DFT results

Task: estimate the DFT (PBEsol) result for a (11-20) film of Ca2N (about 7 Å thick, with Mg for the outermost Ca).
Answer: work function 3.10 eV